Simulation summary

polar orthorhombic (Pca21) ZrO2 with V on 6.25% of the cation sites and N on 3.12% of the anion sites, stress-free, one quasi-random Zr30V2O62N2 cell, uniform polarization reversal with the polar and spacer layers swapping roles / HSE06 on r2SCAN+rVV10 geometries (remark: not checked against measurements) / ferroelectric switching energy barrier 30.9 meV per formula unit